MgZnO₂:Nb (Pmc2₁, No. 26) with Nb substituting for 3.12% of the Mg (6.6×10²⁰ cm⁻³), ordered alloy, periodic array of neutral dopants, at the undoped r2SCAN lattice, no spin-orbit coupling; LAK on r2SCAN geometries (remark: not checked against measurements); Fermi level above the conduction band edge (undoped host with as many electrons in jellium): 0.741 eV
otherwise hydrogen-covered germanium (110) face, band of the antisymmetric stretch of H bonded to B and Ge (one mode per cell) at the reacting site after the step B2H6(g) → BH3* + BH3(g) (at two bonded surface atoms (bare Ge and bare Ge)), 1.4 nm² cell; PBEsol (remark: the product may have lower forms); harmonic wavenumber: 1272 cm-1
bulk solid CaF₂ (Fm-3m), etch reaction CaF2(s) + 2 H2(g) → CaH2(g) + 2 HF(g); r2SCAN+rVV10; overall reaction energy per atom removed: 9.30 eV
a-In–Ga–Zn–O with cation ratio In:Ga:Zn = 3:1:2, O atom (bonded to 1 In, 1 Ga and 2 Zn; 3.04 Å from the defect) at interstitial H (charge -1; as H on metal; nearest metals Zn at 1.7 Å, In at 1.8 Å, In at 2.8 Å, In at 2.8 Å and Ga at 3.4 Å); HSE06 on r2SCAN geometries (remark: such values missed their lab check; a learned potential made the glass; usually not the lowest form at this charge); quadrupole coupling C_Q of ¹⁷O: -2.22 MHz
zinc-blende GaAs (F-43m), Si on As's site next to a vacancy of As, net spin 0 μB at charge +2 and 1 μB at charge +1; r²SCAN (remark: one charge is never the lowest (negative U); other motions may carry the capture; such barriers missed their lab check, and real ones can be far lower); Marcus capture barrier (electron capture at charge +2): 0.09 eV
amorphous Ga-Zn oxide (Ga:Zn = 1:1), Zn atom (bonded to 3 O and 1 H; to 4 O without the defect; 1.90 Å from the defect) at an O vacancy holding one H (charge +1; as H on metal; the missing O was bonded to 1 Ga and 2 Zn; nearest metals Ga at 1.7 Å, Zn at 2.0 Å, Zn at 2.2 Å, Zn at 2.9 Å and Zn at 3.8 Å); r²SCAN (remark: not checked against measurements; a learned potential made the glass; without the cell's charged background, about 0.2 eV higher per unit of positive charge; with the core hole its sign may differ); initial-state Zn 1s binding-energy shift (relative to its element's mean in the defect-free film): 0.46 eV; initial-state Zn 1s binding-energy shift (relative to the same atom without the defect): 1.26 eV
amorphous In-Ga oxide (In:Ga = 1:5), O atom (bonded to 1 In and 2 Ga; 3.68 Å from the defect) at an O vacancy holding two H (charge +2; as one H on metal and a hydroxyl; the missing O was bonded to 3 Ga; nearest metals Ga at 1.8 Å, Ga at 2.1 Å, Ga at 2.1 Å, Ga at 3.1 Å and Ga at 3.6 Å); r²SCAN (remark: not checked against measurements; a learned potential made the glass; without the cell's charged background, about 0.2 eV higher per unit of positive charge; with the core hole its sign may differ); initial-state O 1s binding-energy shift (relative to its element's mean in the defect-free film): -0.25 eV; initial-state O 1s binding-energy shift (relative to the same atom without the defect): 0.10 eV
reaction HfH(cyclo[CCHCHCHCH])Cl* → HfH(cyclo[CCHCHCHCH])* + Cl* on Hf/N-terminated HfN(100); harmonic transition-state theory on r2SCAN+rVV10//rev-vdW-DF2 (remark: the same calculation in rev-vdW-DF2 missed its lab check on barriers); log10 of the forward rate constant in s⁻¹ (200 °C): 2.4; log10 of the forward rate constant in s⁻¹ (300 °C): 4.2; log10 of the forward rate constant in s⁻¹ (400 °C): 5.5; log10 of the backward rate constant in s⁻¹ (300 °C, per site at unit coverages): 8.7
gaseous MnCp(CO)(SMe2), name: carbonyl(cyclopentadienyl)(dimethyl sulfide)manganese; ωB97M-V//ωB97X-D3(BJ) (remark: a ground state's spin is unsure; spin-contaminated); Mn 3d share of the extra electron's orbital in the fragmented anion: 38 %; C 2p share of the extra electron's orbital in the fragmented anion: 36 %; O 2p share of the extra electron's orbital in the fragmented anion: 20 %; share of the extra electron's orbital in the fragmented anion that lies outside the free atoms' occupied shells: 6 %; root-mean-square radius of the extra electron's orbital in the fragmented anion: 1.7 Å
isolated Cu adatom on 2 ML of pseudomorphic Ni on Ru(0001); r2SCAN+rVV10 (remark: this method missed its lab check on metal adatoms; a lower site may have been missed; the adatom is metastable, as it's lower once it enters or rearranges the surface; it's partly embedded in the top layer; the added element's arrangement is assumed); adsorption energy from the free atom (negative if bound): -3.450 eV
ordered AlSb₀.₅As₀.₅ (P4̄m2, no. 115), Al-site Re (ReAl), an ordered alloy; r2SCAN+rVV10; distance from the Re atom to its nearest neighbour, As (charge +2): 2.44 Å; displacement of the Re atom from the lattice site (charge +2): 0.10 Å; distance from the Re atom to its nearest neighbour, As (charge 0): 2.44 Å; displacement of the Re atom from the lattice site (charge 0): 0.05 Å
NH₂- and H-passivated Si(100)-2×1 (one of each per dimer, NH₂ lining one side of the row and H the other), Cl atom (bonded to 3 F, and to N of the surface) of intact adsorbed ClF3, coverage 0.85 per nm²; HSE06 ΔSCF on r2SCAN+rVV10 geometries (remark: at best metastable, as a reacted form is lower; less sure, as electrons probably drifted into a level that the hole pulls down); core-level Cl 2p3/2 binding energy (from the vacuum level of the adsorbate-free surface, calibrated to one measured line): 207.41 eV
H/β-Si₃N₄(0001) (reconstructed, no other adsorbates, H coverage 2.7 nm⁻²), 1.50 nm² cell; RPBE//r2SCAN+rVV10; shift of the vacuum level from the unmodified surface (against the potential deep in the slab): -0.64 eV
amorphous Ga-Zn oxide (Ga:Zn = 2:1), O atom (neighbours Ga at 1.90 Å (which has 4 O), Ga at 1.94 Å (4 O), Zn at 2.00 Å (4 O); 1.95 Å from the defect) at an O vacancy (charge +2; the missing O was bonded to 2 Ga and 1 Zn; nearest metals Zn at 1.8 Å, Ga at 2.1 Å, Ga at 2.6 Å, Zn at 3.0 Å and Ga at 3.3 Å); HSE06 on r2SCAN geometries (remark: such values missed their lab check; a learned potential made the glass); quadrupole coupling C_Q of ¹⁷O: 5.32 MHz; field-gradient asymmetry η: 0.76
reaction intermediate along the gas-phase insertion pathway from RhCl₃ and GeH₂ to Rh(GeH₂Cl)Cl₂, singlet, with both the old and the new bonds; PBE0-D3(BJ)//ωB97X-D3(BJ) (remark: not checked against measurements; a ground state's spin is unsure); enthalpy at 298 K relative to the separated reactants: -328.2 kJ/mol
Si₃H₈(ad) → SiH₃SiH₂SiH₂(ad) + H(ad) on Co/Si-terminated CoSi(100) precovered with CO at 3.4 × 10¹⁴ cm⁻², 1.17 nm² cell; harmonic transition-state theory on r2SCAN+rVV10//rev-vdW-DF2 (remark: the same calculation in rev-vdW-DF2 missed its lab check on clean surfaces' barriers; the slab's lower magnetic state isn't used); log10 of the reaction probability per collision from the gas (300 °C, if the layer doesn't block it): 0.0
amorphous Ga-Zn mixed oxide with a molar Ga-to-Zn ratio of 5:1, Ga atom (neighbours O at 1.81, 1.83, 1.90 and 1.98 Å; nearest metal Ga at 3.16 Å; 3.32 Å from the defect) at an O vacancy (charge +2; the missing O was bonded to 3 Ga; nearest metals Ga at 1.8 Å, Ga at 2.4 Å, Ga at 2.6 Å, Ga at 2.9 Å and Ga at 3.3 Å); r²SCAN (remark: not checked against measurements; a learned potential made the glass; includes a lasting rearrangement of the glass; without the cell's charged background, about 0.2 eV higher per unit of positive charge; with the core hole its sign may differ); initial-state Ga 1s binding-energy shift (relative to its element's mean in the defect-free film): 0.40 eV; initial-state Ga 1s binding-energy shift (relative to the same atom without the defect): 0.57 eV
zinc-blende indium(III) phosphide (F4̄3m, no. 216), complex formed by P-site Se and an In-site vacancy (SeP–VIn), charge -1, spin 1/2, about Cs symmetry, nucleus: Se with 3 In at 2.64 to 2.66 Å, part of the defect, 4.17 Å from the atom with the most spin; PBEsol on HSE06 geometries (remark: the isotropic part lacks core polarization; in a test radical the isotropic part was over 25% off the all-electron value); isotropic ⁷⁷Se hyperfine coupling a: -3.49 MHz; axial ⁷⁷Se hyperfine coupling b (A∥ = a + 2b): 1.83 MHz
Si3Ge (P-4m2) with Al on 0.521% of the Si sites (1.9×10²⁰ cm⁻³), ordered alloy, periodic array of neutral dopants, site beside 2 Si and 2 Ge, at the undoped r2SCAN lattice, site symmetry mm2, no spin-orbit coupling; r²SCAN (remark: not checked against measurements; another form is close in energy, and other methods may prefer it); shift of the valence band edge on doping (aligned at the host's cores): 0.042 eV; spectral weight kept by the valence band edge: 93 %; share of the valence band edge on Al: 1.1 %; shift of the conduction band edge on doping (aligned at the host's cores): 0.013 eV; spectral weight kept by the conduction band edge: 100 %; share of the conduction band edge on Al: 0.2 %
Mg- and Nb-codoped o-HfO₂ (Pca2₁), Mg at 6.25% and Nb at 12.5% of the cation sublattice, stress-free, one quasi-random Hf26Nb4Mg2O64 cell, uniform polarization reversal with oxygen crossing the cation planes, through Pbcm; PBEsol (remark: not checked against measurements); switching barrier: 160.1 meV per formula unit; energy of the reversed state relative to the start, with the dopants left in place: 4.5 meV per formula unit; spontaneous polarization (half the charge switched along c): 69.3 μC/cm²
monoclinic (P21/c) ZrO2 with Sn on 6.25% of the cation sites, clamped to the polar phase's (111) plane at +2% biaxial strain, in its own lowest orientation, one quasi-random Zr30Sn2O64 cell; HSE06 on r2SCAN+rVV10 geometries (remark: not checked against measurements); highest filled level relative to the polar Pca21 film's (aligned at the anions): -0.16 eV; lowest empty level relative to the polar Pca21 film's (aligned at the anions): -0.14 eV
bare anatase-phase TiO₂ (101) substrate, Cl atom (bonded to Si, and to Ti of the surface) of intact adsorbed Si2Cl6, coverage 0.86 per nm²; r2SCAN+rVV10 (remark: at best metastable, as a reacted form is lower); bond length Cl-Si: 2.06 Å; bond length Cl-Ti (to the surface): 2.87 Å; height above the adsorbate-free surface's top heavy atom: 1.9 Å
ML MoS₂:F (F in place of S, 8.6 per nm²), recoil ejection of MoF from the surface, kick along the outward normal to the group MoF as a whole with ligands that it shared with its neighbours, which has 3 Mo-S, 2 Mo-F and 2 F-Mo bonds to the surface and whose Mo lies 1.90 Å below the highest atom, 1.40 nm² cell at 0 K; r2SCAN molecular dynamics (remark: not checked against measurements); outward kinetic energy left to the MoF2 once it has escaped (estimated after a recoil of 10.65 eV): 0.64 eV; outward kinetic energy left to the MoF2 once it has escaped (estimated after a recoil of 11 eV): 1.20 eV; outward kinetic energy left to the MoF2 once it has escaped (estimated after a recoil of 11.73 eV): 2.05 eV; outward kinetic energy left to the MoF2 once it has escaped (estimated after a recoil of 13.74 eV): 2.78 eV
amorphous HfO₂ film on amorphous SiO₂, O atom (bonded to 1 H at 0.97 Å and 3 Hf at 2.27 to 2.39 Å; bonded to the added H; 2.3 Å into the amorphous HfO2 from the interface) at an O vacancy with added 2 H (charge +4; 0.3 Å into the amorphous HfO2 from the interface) in a stack; HSE06 ΔSCF (remark: atoms' shifts narrowly missed their lab check; one small model of the interface; includes a wider rearrangement of the stack; an unsure alignment; the passivant doesn't stay bonded at the defect); core-level O 1s binding-energy shift (relative to the same atom without the defect): 2.79 eV
Ti (titanium) (P6₃/mmc, no. 194), Li diffusing by the vacancy mechanism, on Ti's site, paired with a vacancy of Ti; r²SCAN (remark: a structure wasn't relaxed in its final electronic state); magnetic moment of Li (at the transition state): 0 μB; relaxation volume (at the transition state): -5.4 Å³; shortest Li-Ti distance (at the transition state): 2.66 Å
gas-phase conversion of SiH₂I₂ to SiHI₂OC(CH₃)(O) via protonolysis by CH₃C(O)OH with release of H₂; ωB97X-D3(BJ); Si-O distance (new bond in the first product): 1.67 Å; Si-O Mayer bond order (new bond in the first product): 1.16; Hirshfeld charge on the Si in the first product: 0.32 e; H-H distance (new bond in the second product): 0.76 Å; H-H Mayer bond order (new bond in the second product): 1.00
Al3Ir (P63/mmc), free-standing 0.43 nm thick (11-20) film, 2 atomic layers; r²SCAN; relaxed interlayer spacing (layers 1 and 2 from the top): 2.058 Å
gas-phase dissociation SeMe(OSiMe3)⁺ → SeMe + OSiMe3⁺ (rearranged); ωB97M-V//ωB97X-D3(BJ) (remark: not checked against measurements); dissociation energy at 0 K: 1.00 eV
4H-SiC (P63mc), P on C's site next to vanadium (V, which isn't a vacancy) on Si's site, 4H polytype, charge 0, spin 1, on the quasi-cubic site of C and the quasi-cubic site of Si, about C3v symmetry, nucleus: P with 3 Si at 2.15 to 2.16 Å and 1 V at 2.28 Å, part of the defect, 2.28 Å from the atom with the most spin; DD-PBE0 on HSE06 geometries (remark: the isotropic part lacks core polarization); isotropic ³¹P hyperfine coupling a: -69.2 MHz; axial ³¹P hyperfine coupling b (A∥ = a + 2b): -0.47 MHz
amorphous In-Ga-Zn oxide (In:Ga:Zn = 3:1:1), O atom (bonded to 3 In and 1 Zn at 2.11 to 2.18 Å), defect-free, quenched sample 8; r²SCAN (remark: such values missed their lab check; a learned potential made the glass); quadrupole coupling C_Q of ¹⁷O: 1.47 MHz; field-gradient asymmetry η: 0.62
vapor-phase protolysis SiH₂(N(CH₃)₂)(OCH₃) + CH₃OH → SiH(N(CH₃)₂)(OCH₃)₂ + H₂; transition-state theory with Eckart tunneling on ωB97M-V//ωB97X-D3(BJ) (remark: this method missed its lab check on rates); log10 of the reaction probability per collision (100 °C, high-pressure limit): -19.7; log10 of the reaction probability per collision (200 °C, high-pressure limit): -16.9; log10 of the reaction probability per collision (300 °C, high-pressure limit): -15.0; log10 of the reaction probability per collision (400 °C, high-pressure limit): -13.6
H-covered Ge(001)-2×1, neutral S atom on Ge's site, 1.28 nm² cell; r2SCAN+rVV10 (remark: includes a rearrangement of the surface); mean length of the S atom's bonds to the host (in the top atomic layer): 2.45 Å; mean length of the S atom's bonds to the host (in the third atomic layer (between the dimer rows)): 2.39 Å; mean length of the S atom's bonds to the host (in the third atomic layer (under a dimer row)): 2.38 Å